Computed values

Crystal  Space group  Case  Theory  Remark  ¹⁷⁷Hf HFC principal value A$_{ii}$ (lowest in magnitude) [MHz]  ¹⁷⁷Hf principal hyperfine coupling constant (middle by magnitude) [MHz]  ¹⁷⁷Hf principal hyperfine coupling constant (largest in magnitude) [MHz]
HfO2  Pca21  C on O's site next to Zr on Hf's site, charge +1, spin 1/2, on the O site with 4 Hf at a mean 2.18 Å, about C1 symmetry, nucleus: Hf with 6 O at 2.05 to 2.24 Å and 1 C at 2.36 Å, 2.36 Å from the atom with the most spin  HSE06  the electron may be partly the host's own; the isotropic part lacks core polarization  70.4  71.8  95.1